Relaxed structures from a DFT study of Nb on Si's site at the Si core of the Frank partial of vacancy type in SiC (P63mc)

They can include metastable forms and reference structures, such as a clean host or a free molecule. Learned potentials proposed many of the starting structures, and made any amorphous part.

The defect in the dipole's cell (C360NbSi359, charge -1), relaxed in r2SCAN:
720
Lattice="15.9459 -19.0004 0.0069 16.0182 19.0004 0.1043 0 0 12.3107" pbc="T T T"
Si 21.27 -10.877 0.046
Si 19.474 -8.431 0.047
C 14.191 -6.49 0.047
C 21.256 -8.987 0.054
Si 24.799 -8.016 0.073
C 19.477 -6.546 0.065
C 24.8 -6.138 0.076
Si 15.977 -5.931 0.062
Si 21.231 -5.859 0.067
C 16.02 -4.061 0.092
C 21.236 -4 0.078
C 10.703 -3.711 0.063
Si 17.783 -3.438 0.093
Si 12.542 -3.338 0.094
C 17.851 -1.567 0.12
Si 16.116 -0.935 0.138
C 21.24 0.914 0.134
Si 19.521 1.546 0.136
C 8.988 2.868 0.117
C 14.288 3.412 0.149
C 19.488 3.416 0.122
Si 10.731 3.751 0.147
Si 21.26 3.951 0.108
Si 16.029 4.056 0.133
C 10.69 5.611 0.112
Si 7.123 5.753 0.066
C 21.284 5.824 0.099
C 16.01 5.93 0.112
Si 12.458 6.382 0.112
Si 17.774 6.565 0.103
C 7.132 7.662 0.065
C 12.469 8.261 0.094
C 17.771 8.459 0.087
Si 10.661 8.695 0.086
Si 15.995 9.077 0.088
C 10.663 10.579 0.07
C 12.68 -1.512 0.172
Si 10.972 -0.869 0.224
C 16.108 0.93 0.163
Si 14.377 1.551 0.188
C 11.035 0.92 0.282
Si 9.217 1.026 0.392
Si 6.357 0.228 1.226
C 7.997 -3.324 1.409
Si 4.461 -2.309 1.425
C 4.499 -0.359 1.353
Si 0.809 0.325 1.445
C 16.802 -16.75 1.484
C 18.629 -14.197 1.526
C 13.261 -14.018 1.516
Si 15.051 -13.477 1.523
C 15.054 -11.562 1.547
C 9.735 -11.111 1.527
Si 13.292 -10.825 1.542
C 7.947 -8.398 1.507
Si 11.514 -8.153 1.542
C 6.166 -5.682 1.481
Si 7.97 -5.232 1.466
C 2.635 -2.905 1.456
C 25.534 0.512 1.521
C 6.354 2.287 1.482
Si 2.677 2.88 1.478
Si 20.415 -13.514 1.55
C 20.408 -11.583 1.575
Si 18.613 -10.993 1.564
C 18.6 -9.094 1.58
C 13.268 -8.932 1.557
C 23.927 -8.734 1.604
Si 16.83 -8.456 1.576
Si 22.124 -8.286 1.596
C 16.84 -6.567 1.598
C 22.123 -6.411 1.607
C 11.516 -6.27 1.557
Si 18.606 -5.935 1.606
Si 13.335 -5.835 1.588
Si 23.868 -5.643 1.606
C 18.636 -4.064 1.628
C 13.39 -3.985 1.629
C 23.842 -3.779 1.608
Si 15.173 -3.419 1.636
Si 20.388 -3.402 1.627
Si 9.813 -3.014 1.605
Si 25.54 -2.872 1.598
C 29.128 -2.928 1.592
C 20.474 -1.543 1.65
Nb 23.962 -0.856 1.609
C 30.929 -0.302 1.571
Si 27.334 0.568 1.566
C 27.442 2.562 1.598
Si 29.235 3.053 1.6
Si 8.039 3.313 1.63
C 22.116 3.301 1.647
Si 23.895 3.76 1.605
C 8.033 5.224 1.617
C 23.942 5.617 1.614
C 18.644 5.924 1.643
Si 25.761 5.987 1.618
Si 9.779 6.106 1.642
Si 15.127 6.538 1.647
Si 20.424 6.486 1.633
C 9.799 7.992 1.627
Si 7.985 8.387 1.606
C 15.124 8.425 1.63
C 20.422 8.375 1.621
Si 23.998 8.708 1.617
Si 13.331 8.949 1.629
Si 18.661 9.068 1.622
C 13.321 10.849 1.612
C 18.646 10.969 1.608
Si 11.513 11.317 1.607
Si 22.205 11.405 1.606
Si 16.863 11.63 1.608
C 11.502 13.233 1.599
C 16.847 13.553 1.593
Si 13.226 14.098 1.595
Si 18.644 14.169 1.584
Si 14.989 16.759 1.576
C 15.262 -1.555 1.676
Si 13.538 -0.915 1.707
Si 18.713 -0.938 1.66
C 13.555 0.927 1.737
C 18.688 0.925 1.688
Si 22.191 1.43 1.678
Si 16.952 1.56 1.694
C 11.675 3.325 1.697
C 16.893 3.437 1.673
Si 13.407 3.993 1.683
Si 18.644 4.047 1.66
C 13.371 5.846 1.654
C 9.943 -1.18 1.793
Si 11.819 1.509 1.795
C 8.759 -0.07 2.042
C 7.281 -0.564 2.611
Si 7.18 -2.515 2.903
Si 3.575 0.305 2.928
C 14.075 -16.684 3.032
Si 15.895 -16.094 3.032
Si 8.848 -7.859 3.045
C 8.831 -5.958 3.022
Si 5.315 -4.954 3.013
C 5.348 -3.008 2.974
C 1.735 -0.325 2.973
Si 24.657 1.211 3.037
C 3.598 2.239 3.008
Si 5.411 2.91 3.03
C 15.93 -14.167 3.058
Si 17.725 -13.552 3.069
Si 12.394 -13.299 3.058
C 17.726 -11.633 3.096
C 12.39 -11.385 3.077
Si 15.95 -10.966 3.092
Si 21.27 -10.877 3.121
Si 10.64 -10.579 3.068
C 15.938 -9.072 3.11
C 21.256 -8.987 3.127
C 10.602 -8.685 3.075
Si 14.178 -8.368 3.102
Si 19.474 -8.431 3.125
Si 24.799 -8.017 3.138
C 14.192 -6.49 3.125
C 19.477 -6.546 3.143
C 24.8 -6.138 3.136
Si 15.977 -5.931 3.14
Si 10.658 -5.577 3.095
Si 26.526 -5.236 3.142
C 10.703 -3.711 3.141
C 26.507 -3.306 3.145
Si 28.187 -2.315 3.132
C 28.146 -0.26 3.118
Si 30.007 0.359 3.12
C 24.718 3.06 3.133
Si 26.575 3.317 3.136
C 5.391 4.875 3.082
Si 7.123 5.753 3.143
C 7.132 7.662 3.142
C 10.663 10.579 3.146
C 21.307 10.836 3.146
C 15.978 10.981 3.15
Si 14.179 11.557 3.148
Si 19.543 11.578 3.144
C 14.155 13.497 3.136
C 19.532 13.501 3.126
Si 15.936 14.188 3.13
C 15.917 16.116 3.116
Si 17.738 16.75 3.099
Si 21.23 -5.86 3.15
C 16.021 -4.061 3.17
C 21.235 -4.002 3.168
Si 17.784 -3.438 3.172
Si 12.541 -3.338 3.172
Si 22.964 -3.305 3.184
C 17.853 -1.566 3.199
C 12.679 -1.512 3.248
Si 16.117 -0.936 3.213
Si 21.283 -0.912 3.242
C 16.112 0.929 3.234
Si 19.545 1.545 3.229
C 8.987 2.868 3.194
C 14.289 3.412 3.224
C 19.495 3.414 3.2
Si 10.731 3.751 3.224
Si 21.266 3.947 3.188
Si 16.03 4.056 3.209
C 26.614 5.241 3.157
C 10.689 5.611 3.188
C 21.286 5.821 3.169
C 16.01 5.93 3.187
Si 23.083 6.306 3.153
Si 12.458 6.382 3.189
Si 17.775 6.565 3.179
C 23.081 8.187 3.155
C 12.468 8.262 3.171
C 17.771 8.458 3.163
Si 10.661 8.695 3.164
Si 21.327 8.941 3.156
Si 15.995 9.077 3.165
C 23.021 -1.464 3.342
Si 10.972 -0.869 3.301
C 21.289 0.915 3.259
Si 14.38 1.551 3.262
C 11.034 0.92 3.359
Si 9.216 1.026 3.469
Si 6.357 0.228 4.303
C 4.499 -0.359 4.431
Si 7.97 -5.232 4.543
C 7.996 -3.324 4.486
C 2.636 -2.905 4.534
Si 4.461 -2.309 4.503
Si 0.808 0.324 4.527
C 16.801 -16.751 4.564
C 18.629 -14.198 4.604
C 13.246 -14.038 4.593
Si 15.042 -13.488 4.601
Si 20.414 -13.514 4.628
C 15.049 -11.569 4.625
C 9.735 -11.109 4.605
Si 18.613 -10.994 4.642
Si 13.29 -10.826 4.62
C 13.267 -8.933 4.635
C 7.947 -8.398 4.584
Si 11.513 -8.154 4.62
C 11.516 -6.27 4.635
C 6.166 -5.683 4.559
C 25.338 0.424 4.615
Si 27.241 0.516 4.645
C 6.354 2.287 4.559
Si 2.676 2.879 4.557
C 20.408 -11.583 4.652
C 18.6 -9.095 4.658
C 23.929 -8.736 4.678
Si 16.83 -8.456 4.655
Si 22.121 -8.299 4.673
C 16.839 -6.569 4.677
C 22.118 -6.434 4.685
Si 18.604 -5.937 4.685
Si 13.335 -5.835 4.666
Si 23.869 -5.706 4.688
C 18.631 -4.068 4.708
C 13.389 -3.985 4.706
C 23.848 -3.895 4.696
Si 15.172 -3.419 4.713
Si 20.377 -3.404 4.713
Si 9.813 -3.014 4.683
Si 25.493 -2.962 4.685
C 29.127 -2.931 4.673
Si 24.21 -1.091 4.721
C 30.926 -0.305 4.656
C 27.389 2.515 4.675
Si 29.206 3.024 4.677
Si 8.039 3.312 4.707
C 22.102 3.338 4.739
C 16.891 3.439 4.748
Si 23.889 3.772 4.684
Si 18.643 4.047 4.737
C 8.033 5.224 4.694
C 23.943 5.626 4.685
C 13.371 5.845 4.73
C 18.643 5.925 4.719
Si 25.761 5.99 4.697
Si 9.78 6.105 4.72
Si 15.127 6.538 4.724
Si 20.424 6.488 4.707
C 9.801 7.989 4.704
Si 7.987 8.385 4.682
C 15.125 8.424 4.707
C 20.423 8.376 4.696
Si 23.998 8.708 4.695
Si 13.332 8.947 4.706
Si 18.661 9.068 4.699
C 13.322 10.847 4.689
C 18.646 10.969 4.686
Si 11.513 11.312 4.684
Si 22.205 11.404 4.683
Si 16.863 11.63 4.685
C 11.499 13.227 4.675
C 16.848 13.552 4.671
Si 13.225 14.095 4.674
Si 18.644 14.169 4.662
Si 14.987 16.756 4.657
C 15.26 -1.555 4.752
C 20.428 -1.548 4.76
Si 13.537 -0.915 4.783
Si 18.691 -0.936 4.751
C 13.554 0.927 4.811
C 18.678 0.927 4.763
Si 16.946 1.562 4.768
C 11.675 3.325 4.773
Si 13.406 3.993 4.759
C 9.943 -1.18 4.87
Si 11.819 1.509 4.871
Si 22.179 1.484 4.862
C 8.759 -0.07 5.119
C 7.282 -0.564 5.689
Si 7.181 -2.516 5.981
Si 3.575 0.304 6.006
C 14.057 -16.694 6.109
Si 15.885 -16.099 6.108
C 15.924 -14.173 6.135
Si 17.721 -13.555 6.146
Si 12.388 -13.304 6.136
Si 10.64 -10.579 6.146
Si 8.847 -7.86 6.123
C 8.831 -5.958 6.1
Si 5.315 -4.955 6.09
C 5.349 -3.009 6.052
C 1.735 -0.326 6.051
Si 24.479 1.255 6.077
C 3.597 2.237 6.086
Si 5.411 2.909 6.108
C 17.723 -11.636 6.174
C 12.389 -11.389 6.155
Si 15.947 -10.97 6.169
Si 21.27 -10.881 6.2
C 15.937 -9.075 6.187
C 21.255 -8.994 6.207
C 10.601 -8.685 6.153
Si 14.178 -8.369 6.18
Si 19.475 -8.432 6.203
Si 24.804 -8.035 6.222
C 14.191 -6.491 6.203
C 19.479 -6.546 6.221
C 24.806 -6.168 6.223
Si 15.976 -5.931 6.218
Si 21.235 -5.862 6.226
Si 10.657 -5.577 6.173
Si 26.525 -5.254 6.223
C 16.017 -4.062 6.248
C 21.246 -3.999 6.241
C 10.703 -3.712 6.218
Si 12.54 -3.338 6.249
Si 22.988 -3.313 6.233
C 26.497 -3.328 6.222
Si 28.169 -2.328 6.209
C 28.093 -0.274 6.193
Si 29.98 0.352 6.195
C 24.708 3.082 6.214
Si 26.552 3.31 6.221
C 5.391 4.874 6.16
C 26.61 5.238 6.233
Si 7.123 5.752 6.221
C 21.28 5.837 6.249
Si 23.082 6.308 6.231
C 7.133 7.66 6.219
C 23.082 8.188 6.232
C 12.472 8.257 6.249
C 17.772 8.459 6.241
Si 10.665 8.689 6.241
Si 21.326 8.941 6.233
Si 15.996 9.077 6.242
C 10.668 10.569 6.224
C 21.307 10.836 6.223
C 15.979 10.98 6.227
Si 14.179 11.555 6.226
Si 19.543 11.578 6.222
C 14.154 13.495 6.214
C 19.532 13.5 6.204
Si 15.935 14.186 6.208
C 15.915 16.115 6.195
Si 17.737 16.748 6.177
Si 17.779 -3.438 6.251
C 17.837 -1.568 6.282
C 12.678 -1.512 6.325
C 23.138 -1.423 6.253
Si 16.107 -0.935 6.294
Si 21.332 -0.914 6.282
C 16.103 0.93 6.308
C 21.233 0.911 6.349
Si 19.514 1.544 6.312
Si 14.374 1.552 6.337
C 8.987 2.868 6.271
C 14.287 3.412 6.301
C 19.486 3.417 6.279
Si 10.731 3.751 6.301
Si 21.252 3.971 6.273
Si 16.028 4.056 6.286
C 10.69 5.61 6.266
C 16.01 5.93 6.265
Si 12.46 6.379 6.266
Si 17.775 6.566 6.256
Si 10.971 -0.869 6.378
C 11.034 0.92 6.436
Si 9.216 1.026 6.546
Si 6.358 0.227 7.381
C 4.5 -0.36 7.509
C 16.795 -16.754 7.64
C 6.166 -5.683 7.636
Si 7.97 -5.232 7.621
C 7.997 -3.324 7.564
C 2.636 -2.906 7.611
Si 4.462 -2.31 7.581
Si 0.802 0.322 7.601
C 6.354 2.287 7.637
Si 2.673 2.877 7.633
C 18.627 -14.2 7.681
C 13.242 -14.042 7.671
Si 15.038 -13.491 7.679
Si 20.413 -13.516 7.706
C 15.047 -11.572 7.703
C 20.407 -11.586 7.731
C 9.735 -11.11 7.682
Si 18.612 -10.995 7.719
Si 13.289 -10.828 7.698
C 18.6 -9.096 7.736
C 13.267 -8.934 7.712
Si 16.83 -8.457 7.732
C 7.946 -8.399 7.662
Si 11.513 -8.154 7.698
C 11.515 -6.271 7.712
Si 13.334 -5.835 7.743
C 29.12 -2.935 7.748
Si 24.209 -1.088 7.749
C 30.913 -0.309 7.728
C 25.251 0.463 7.674
Si 27.183 0.521 7.72
C 16.847 13.552 7.748
Si 18.644 14.168 7.74
Si 14.981 16.754 7.732
C 23.928 -8.744 7.759
Si 22.121 -8.302 7.751
C 16.84 -6.569 7.753
C 22.119 -6.436 7.762
Si 18.606 -5.937 7.762
Si 23.869 -5.709 7.762
C 18.634 -4.066 7.783
C 13.387 -3.986 7.784
C 23.845 -3.895 7.765
Si 15.169 -3.419 7.791
Si 20.385 -3.405 7.783
Si 9.813 -3.014 7.761
Si 25.491 -2.961 7.762
C 15.252 -1.555 7.83
C 20.459 -1.552 7.804
Si 18.703 -0.937 7.814
C 18.651 0.924 7.838
Si 16.931 1.561 7.845
C 27.376 2.512 7.754
Si 29.194 3.019 7.756
Si 8.039 3.312 7.785
C 22.088 3.348 7.812
C 16.885 3.439 7.826
Si 23.879 3.771 7.766
Si 13.406 3.993 7.838
Si 18.637 4.05 7.816
C 8.033 5.223 7.772
C 23.938 5.627 7.766
C 13.372 5.844 7.809
C 18.641 5.928 7.797
Si 25.758 5.987 7.775
Si 9.781 6.103 7.798
Si 15.128 6.537 7.802
Si 20.421 6.495 7.788
C 9.802 7.987 7.782
Si 7.987 8.38 7.762
C 15.126 8.423 7.785
C 20.421 8.381 7.775
Si 23.997 8.707 7.773
Si 13.333 8.945 7.784
Si 18.66 9.069 7.777
C 13.323 10.844 7.767
C 18.646 10.97 7.764
Si 11.514 11.307 7.763
Si 22.205 11.404 7.761
Si 16.863 11.63 7.763
C 11.5 13.221 7.755
Si 13.223 14.092 7.751
C 9.944 -1.18 7.948
Si 13.532 -0.914 7.862
C 13.553 0.928 7.889
Si 11.818 1.51 7.949
Si 22.14 1.488 7.916
C 11.674 3.325 7.851
C 8.759 -0.07 8.197
C 7.282 -0.564 8.767
C 5.349 -3.009 9.129
Si 7.181 -2.516 9.058
C 1.734 -0.327 9.125
Si 3.575 0.304 9.082
C 14.055 -16.694 9.185
Si 15.883 -16.1 9.185
C 15.923 -14.173 9.213
Si 17.72 -13.556 9.224
Si 12.386 -13.306 9.214
C 12.388 -11.39 9.233
Si 15.946 -10.971 9.246
Si 10.639 -10.58 9.224
C 10.601 -8.686 9.231
Si 8.847 -7.86 9.201
C 8.831 -5.958 9.178
Si 5.315 -4.955 9.168
Si 24.416 1.255 9.218
C 3.597 2.237 9.162
Si 5.411 2.909 9.185
C 5.391 4.874 9.237
C 17.723 -11.636 9.251
Si 21.27 -10.88 9.278
C 15.937 -9.075 9.264
C 21.255 -8.994 9.285
Si 14.178 -8.369 9.257
Si 19.475 -8.432 9.28
Si 24.803 -8.034 9.301
C 14.191 -6.491 9.28
C 19.479 -6.546 9.298
C 24.806 -6.168 9.301
Si 15.976 -5.931 9.294
Si 21.235 -5.862 9.302
Si 10.657 -5.577 9.251
Si 26.524 -5.253 9.301
C 16.017 -4.062 9.324
C 21.245 -4 9.315
C 10.703 -3.712 9.296
Si 17.778 -3.439 9.324
Si 12.541 -3.338 9.328
Si 22.986 -3.309 9.297
C 26.494 -3.327 9.298
Si 28.165 -2.327 9.285
C 17.836 -1.568 9.344
C 23.131 -1.42 9.266
Si 21.324 -0.911 9.335
C 28.079 -0.274 9.262
Si 29.972 0.353 9.267
C 8.988 2.868 9.349
C 24.703 3.083 9.295
Si 26.544 3.305 9.299
Si 21.246 3.973 9.347
C 26.609 5.235 9.311
C 10.69 5.61 9.345
Si 7.123 5.752 9.299
C 21.278 5.839 9.329
C 16.01 5.931 9.344
Si 23.081 6.306 9.313
Si 12.46 6.379 9.345
Si 17.774 6.566 9.335
C 7.133 7.66 9.299
C 23.081 8.187 9.312
C 12.472 8.257 9.327
C 17.772 8.46 9.319
Si 10.665 8.689 9.319
Si 21.326 8.941 9.313
Si 15.996 9.077 9.321
C 10.668 10.568 9.303
C 21.307 10.835 9.302
C 15.979 10.98 9.305
Si 14.179 11.555 9.304
Si 19.543 11.578 9.3
C 14.154 13.495 9.291
C 19.532 13.5 9.282
Si 15.935 14.186 9.285
C 15.916 16.114 9.269
Si 17.737 16.748 9.253
C 12.679 -1.512 9.405
Si 16.106 -0.934 9.365
C 16.099 0.931 9.39
C 21.188 0.908 9.395
Si 19.49 1.545 9.378
Si 14.372 1.552 9.418
C 14.285 3.413 9.38
C 19.48 3.418 9.355
Si 10.732 3.751 9.38
Si 16.027 4.057 9.365
Si 10.971 -0.869 9.458
C 11.035 0.92 9.515
Si 9.217 1.026 9.625
Si 6.358 0.228 10.458
C 7.997 -3.324 10.642
C 4.5 -0.359 10.586
C 16.8 -16.752 10.715
C 13.244 -14.04 10.749
C 7.946 -8.399 10.74
C 6.166 -5.683 10.714
Si 7.97 -5.232 10.699
C 2.636 -2.906 10.688
Si 4.462 -2.31 10.658
Si 0.806 0.323 10.674
C 25.299 0.443 10.749
C 6.354 2.287 10.715
Si 2.676 2.879 10.71
C 18.628 -14.198 10.758
Si 15.04 -13.489 10.756
Si 20.414 -13.514 10.783
C 15.048 -11.57 10.781
C 20.408 -11.584 10.809
C 9.735 -11.11 10.759
Si 18.613 -10.994 10.796
Si 13.289 -10.827 10.775
C 18.6 -9.095 10.813
C 13.267 -8.933 10.79
C 23.929 -8.736 10.84
Si 16.83 -8.457 10.808
Si 22.121 -8.298 10.828
Si 11.513 -8.154 10.775
C 16.839 -6.569 10.83
C 22.118 -6.433 10.84
C 11.516 -6.27 10.79
Si 18.604 -5.938 10.838
Si 13.335 -5.835 10.821
Si 23.868 -5.703 10.836
C 23.847 -3.892 10.832
Si 9.813 -3.014 10.839
Si 25.488 -2.951 10.837
C 29.126 -2.931 10.821
Si 24.197 -1.074 10.777
C 30.923 -0.305 10.797
Si 27.211 0.517 10.804
C 27.383 2.512 10.832
Si 29.2 3.021 10.834
Si 23.88 3.761 10.844
C 23.94 5.621 10.85
Si 7.987 8.385 10.841
C 13.322 10.846 10.846
C 18.646 10.969 10.842
Si 11.513 11.311 10.841
Si 22.205 11.404 10.839
Si 16.863 11.63 10.841
C 11.5 13.225 10.833
C 16.848 13.552 10.826
Si 13.224 14.095 10.828
Si 18.644 14.169 10.817
Si 14.986 16.756 10.806
C 18.629 -4.069 10.858
C 13.389 -3.985 10.862
Si 15.172 -3.419 10.869
Si 20.375 -3.406 10.852
C 15.261 -1.554 10.909
C 20.422 -1.553 10.851
Si 13.537 -0.915 10.941
Si 18.685 -0.935 10.88
C 18.651 0.926 10.918
Si 22.166 1.472 10.891
Si 16.932 1.562 10.926
Si 8.039 3.312 10.863
C 11.675 3.325 10.93
C 22.091 3.341 10.877
C 16.886 3.44 10.906
Si 13.406 3.993 10.917
Si 18.638 4.05 10.894
C 8.033 5.224 10.85
C 13.371 5.845 10.888
C 18.642 5.927 10.877
Si 25.759 5.986 10.852
Si 9.78 6.105 10.876
Si 15.127 6.537 10.881
Si 20.422 6.49 10.87
C 9.801 7.989 10.86
C 15.125 8.424 10.863
C 20.422 8.378 10.856
Si 23.998 8.707 10.851
Si 13.332 8.947 10.862
Si 18.661 9.068 10.856
C 9.943 -1.18 11.026
C 13.555 0.928 10.971
Si 11.819 1.509 11.028
C 8.759 -0.07 11.275
C 7.282 -0.563 11.845
Si 7.18 -2.515 12.136
Si 5.315 -4.954 12.246
C 5.348 -3.008 12.207
C 23.024 -1.452 12.188
C 1.735 -0.325 12.202
Si 3.575 0.305 12.159
C 3.597 2.238 12.24
C 14.073 -16.686 12.26
Si 15.893 -16.095 12.261
C 15.929 -14.168 12.29
Si 17.724 -13.553 12.3
Si 12.391 -13.301 12.291
C 17.725 -11.634 12.329
C 12.39 -11.386 12.31
Si 15.949 -10.967 12.323
Si 10.64 -10.58 12.301
C 15.938 -9.072 12.341
C 10.601 -8.685 12.308
Si 14.178 -8.368 12.335
Si 8.848 -7.86 12.279
C 8.831 -5.958 12.256
Si 10.658 -5.577 12.328
Si 22.965 -3.299 12.345
C 28.142 -0.263 12.335
Si 30.003 0.357 12.339
Si 24.562 1.209 12.311
Si 5.411 2.91 12.263
C 5.391 4.875 12.315
C 15.916 16.116 12.347
Si 17.737 16.749 12.331
Si 26.527 -5.237 12.378
C 26.51 -3.31 12.367
Si 28.186 -2.314 12.36
Si 21.276 -0.907 12.369
C 24.715 3.061 12.379
Si 26.565 3.31 12.38
C 26.612 5.238 12.388
Si 23.083 6.303 12.389
C 23.081 8.186 12.39
Si 21.327 8.941 12.391
C 21.307 10.835 12.38
C 15.978 10.981 12.383
Si 14.179 11.557 12.381
Si 19.543 11.578 12.377
C 14.155 13.497 12.368
C 19.532 13.5 12.36
Si 15.936 14.188 12.363
